{"compound": "cyclo[CH₂CH₂CH₂CH₂CH₂CH]* + * → cyclo[CH₂CH₂CH₂CH₂CHCH]* + H* on Ti₅Si₃(0001) (Si/Ti-terminated)", "method": "rev-vdW-DF2", "remark": "this method missed its lab check; the program warned about an electronic state", "activation barrier relative to the adsorbed reactant [eV]": 0.96}
{"compound": "Cu", "space_group": "Fm-3m", "system": "solute Pb on the (111) surface, unreconstructed, with the B step (close-packed, with a triangular microfacet), on the vicinal (332) surface with terraces 11.7 Å wide, one Pb per 7.6 Å of step", "method": "RPBE on rescaled PBEsol geometries", "remark": "the same calculation in r2SCAN+rVV10 missed its lab check; sensitive to the k-mesh", "step binding energy (most stable step site vs. most stable terrace site, positive if the step is favored) [eV]": 0.33, "change in step line energy upon Pb segregation from the terrace to the step edge [meV/Å]": -42, "log10 of the step-to-terrace site occupancy ratio (most stable site of each, dilute Boltzmann estimate at 25 °C)": 5.5, "log10 of the step-to-terrace site occupancy ratio (most stable site of each, dilute Boltzmann estimate at 200 °C)": 3.5, "log10 of the step-to-terrace site occupancy ratio (most stable site of each, dilute Boltzmann estimate at 400 °C)": 2.4}
{"compound": "2H-MoSe₂ (space group P63/mmc) with S replacing 1% of the Se atoms (3.2×10²⁰ cm⁻³)", "system": "bulk layered material, ordered neutral dopants, lattice constants fixed at pristine r2SCAN+rVV10 values, SOC neglected", "method": "LAK on r2SCAN+rVV10 geometries", "remark": "the same calculation in HSE06 missed its lab check", "computed bandgap shift upon doping, measured between the host-like band edges [eV]": 0.000}
{"compound": "CoSi₂(001)/Pca2_1-Hf₀.₅Zr₀.₅O₂(001)/CoSi₂(001) junction in short circuit with Si termination of both electrodes", "system": "8 cation planes thick, ordered alloy, fluorite-type CoSi2 strained to fit the film, abrupt single-domain model, polarization counted from cubic fluorite, with 1/2 O removed and 1/2 F added for each outermost cation at its top interface, polarized toward the top interface, planes counted from the interface that the polarization points away from", "method": "r2SCAN+rVV10", "remark": "not checked against measurements; the electrode is strained by up to 5.1%", "layer-projected DOS at the Fermi energy, cation layer 1 [per eV per cation]": 0.046, "layer-projected DOS at the Fermi energy, cation layer 2 [per eV per cation]": 0.0049, "layer-projected DOS at the Fermi energy, cation layer 3 [per eV per cation]": 0.00019, "layer-projected DOS at the Fermi energy, cation layer 4 [per eV per cation]": 1.4e-05, "layer-projected DOS at the Fermi energy, cation layer 5 [per eV per cation]": 2.9e-05, "layer-projected DOS at the Fermi energy, cation layer 6 [per eV per cation]": 0.00039}
{"compound": "amorphous In-Ga-Zn oxide (In:Ga:Zn = 2:3:1)", "system": "In atom (bonded to 6 O; 3.62 Å from the defect) at interstitial H (charge -1; as a hydroxyl; nearest metals Zn at 2.4 Å, Ga at 2.6 Å, In at 2.7 Å, In at 2.8 Å and Ga at 3.0 Å)", "method": "HSE06 on r2SCAN geometries", "remark": "such values missed their lab check, which had only other elements; a learned potential made the glass; it may ionize in a larger cell; metals trap two of the electrons, and in HSE06 such forms are almost never as stable as charge +1", "C_Q(¹¹⁵In) [MHz]": -252}
{"compound": "amorphous Ga-Zn mixed oxide with a molar Ga-to-Zn ratio of 2:1", "system": "Zn atom (bonded to 5 O at 1.92 to 2.33 Å), no defects, quench #7", "method": "LAK on r2SCAN geometries", "remark": "such values missed their lab check; a learned potential made the glass", "nuclear quadrupole coupling constant C_Q of ⁶⁷Zn [MHz]": 27.4}
{"compound": "HfZrO₄", "space_group": "#7", "system": "C–H complex (C_O–Hᵢ), O site, 2 Hf + 2 Zr neighbours at a mean 2.19 Å, net moment 1 μB at charge 0 and 0 μB at charge -1, metastable form at charge 0", "method": "DD-r2SCAN", "remark": "one charge is never the lowest (negative U)", "ΔQ (0/-1) [amu^½ Å]": 2.71, "max. atomic displacement, 0/-1 [Å]": 0.21}
{"compound": "3R-MoS₂", "system": "Pb replacing Mo", "method": "r2SCAN+rVV10 with HSE06 band edges", "highest thermodynamically stable charge state [e]": 0.00, "minimum stable charge q_min [e]": -2}